Computed values

DFT-r2SCAN predicts that an interstitial O2 molecule in amorphous In-Ga-Zn oxide (In:Ga:Zn = 3:2:1) (charge 0, as a triplet O2 molecule, with O bonded to In at 2.50 Å, and O bonded to no metal) (remark: a learned potential made the glass) has an internuclear separation of the bonded O–O pair of 1.224 Å, a highest local vibrational mode frequency of the defect (harmonic, frozen host) of 1448 cm⁻¹ and a mean Bader charge on those oxygen atoms of -0.08 e.
DD-r2SCAN gives the Sb_N defect in beta-silicon nitride (charge-state-specific ground-state geometry) (remark: not checked against measurements) a (0/2−) charge transition level above the VBM of 5.41 eV, a ∂(ε(0/-2) − E_VBM)/∂P of -3 meV/GPa and a pressure derivative of the (0/-2) level depth below the conduction-band minimum of 17 meV/GPa.